DFT results

Calculations on Li4SrP2 [R-3m] with the study of doping limits (r²SCAN+rVV10, against HSE06's band edges) yield a n-type doping limit below the conduction-band bottom of -0.62 eV, a p-type doping limit above the valence-band top of -0.30 eV and a lower doping limit of -0.62 eV.
Calculations on cubic KNa₂Bi [Fm-3m] with the study of doping limits (r²SCAN, against HSE06's band edges) yield a n-type doping limit below the conduction-band bottom of -0.40 eV and a p-type doping limit above the valence-band top of -0.46 eV.
With the study of doping limits (r²SCAN, against HSE06's band edges), we obtain for BaCu2O2 [I41/amd] a n-type doping limit below the conduction-band bottom of 0.95 eV.
Calculations on monoclinic La₂Te₄O₁₁ [C2/c] with the study of doping limits (r²SCAN, against HSE06's band edges) yield a n-type doping limit below the conduction-band bottom of 1.46 eV.
With the study of doping limits (r²SCAN, against HSE06's band edges), we obtain for trigonal ZnHfN₂ [P3m1] a n-type doping limit below the conduction-band bottom of 1.102 eV and a p-type doping limit above the valence-band top of 1.19 eV.
Calculations on orthorhombic Er₂TeS₂ [Immm] with the study of doping limits (r²SCAN+rVV10, against HSE06's band edges) yield a n-type doping limit below the conduction-band bottom of -0.28 eV and a p-type doping limit above the valence-band top of 0.67 eV.
With the study of doping limits (r²SCAN, against HSE06's band edges), we obtain for cuspidine-type Nd₄Ga₂O₉ a n-type doping limit below the conduction-band bottom of 1.02 eV and a p-type doping limit above the valence-band top of 1.30 eV.
Calculations on LiBC [P63/mmc] with the study of doping limits (r²SCAN+rVV10, against HSE06's band edges) yield a n-type doping limit below the conduction-band bottom of -1.05 eV and a p-type doping limit above the valence-band top of -0.66 eV.
Calculations on monoclinic Cd₃TeS₂ [Cc] with the study of doping limits (r²SCAN+rVV10, against HSE06's band edges) yield a n-type doping limit below the conduction-band bottom of -0.628 eV and a p-type doping limit above the valence-band top of -0.05 eV.
With the study of doping limits (r²SCAN+rVV10, against HSE06's band edges), we obtain for CdGa4As4Se [R3m] a n-type doping limit below the conduction-band bottom of -0.20 eV and a p-type doping limit above the valence-band top of -0.10 eV.
Calculations on Zn3TeSe2 [Cc] with the study of doping limits (r²SCAN+rVV10, against HSE06's band edges) yield a n-type doping limit below the conduction-band bottom of 0.10 eV, a p-type doping limit above the valence-band top of -0.41 eV and a lower doping limit of -0.41 eV.
With the study of doping limits (r²SCAN+rVV10, against HSE06's band edges), we obtain for orthorhombic C₂N₂S [Cmce] a n-type doping limit below the conduction-band bottom of 1.84 eV and a p-type doping limit above the valence-band top of 1.71 eV.
Calculations on tetragonal Ag₂InGaTe₄ [I-4] with the study of doping limits (r²SCAN, against HSE06's band edges) yield a n-type doping limit below the conduction-band bottom of 0.13 eV and a p-type doping limit above the valence-band top of -0.15 eV.
With the study of doping limits (r²SCAN+rVV10, against HSE06's band edges), we obtain for orthorhombic PbGeS₂ [Pmc2₁] a n-type doping limit below the conduction-band bottom of 0.34 eV.
With the study of doping limits (r²SCAN, against HSE06's band edges), we obtain for orthorhombic BeB₂C₂ [Pmmn] a n-type doping limit below the conduction-band bottom of -1.485 eV and a p-type doping limit above the valence-band top of 0.43 eV.
Calculations on monoclinic Cu₂MgIn₂S₅ [Cm] with the study of doping limits (r²SCAN, against HSE06's band edges) yield a n-type doping limit below the conduction-band bottom of 0.16 eV, a p-type doping limit above the valence-band top of 0.15 eV and a lower doping limit of 0.15 eV.
Calculations on KCd4Ga5S12 [P1] with the study of doping limits (r²SCAN+rVV10, against HSE06's band edges) yield a n-type doping limit below the conduction-band bottom of 0.52 eV and a p-type doping limit above the valence-band top of 1.51 eV.
With the study of doping limits (r²SCAN+rVV10, against HSE06's band edges), we obtain for chalcopyrite CuGaTe2 [I-42d] a n-type doping limit below the conduction-band bottom of 0.76 eV and a p-type doping limit above the valence-band top of -0.41 eV.
Calculations on trigonal Ca₃Cu₂Sn₂P₄ [P-3m1] with the study of doping limits (r²SCAN+rVV10, against HSE06's band edges) yield a n-type doping limit below the conduction-band bottom of 0.01 eV, a p-type doping limit above the valence-band top of -1.04 eV and a lower doping limit of -1.04 eV.
Calculations on orthorhombic KCdCl₃ [Pnma] with the study of doping limits (r²SCAN, against HSE06's band edges) yield a n-type doping limit below the conduction-band bottom of 0.90 eV and a p-type doping limit above the valence-band top of 0.38 eV.
With the study of doping limits (r²SCAN, against HSE06's band edges), we obtain for α-YSF [P4/nmm] a n-type doping limit below the conduction-band bottom of -1.28 eV and a p-type doping limit above the valence-band top of 0.12 eV.
Calculations on cubic Pr₂Sn₂O₇ [Fd-3m] with the study of doping limits (r²SCAN, against HSE06's band edges) yield a n-type doping limit below the conduction-band bottom of -0.044 eV and a p-type doping limit above the valence-band top of 1.02 eV.
Calculations on thortveitite-type Sc₂Ge₂O₇ with the study of doping limits (r²SCAN, against HSE06's band edges) yield a n-type doping limit below the conduction-band bottom of 2.12 eV.
Calculations on tetragonal KMgAs [P4/nmm] with the study of doping limits (r²SCAN, against HSE06's band edges) yield a n-type doping limit below the conduction-band bottom of -0.422 eV and a p-type doping limit above the valence-band top of -0.49 eV.